monoclinic Al2BaP2 in P21/c, no. 14 / r2SCAN / volume 24.4 Å³/atom
monoclinic PdTe2O5 in C2/c, no. 15 / r²SCAN+rVV10 / electron effective mass along [010] 1.3 m₀ / c-axis electron effective mass 2.9 m₀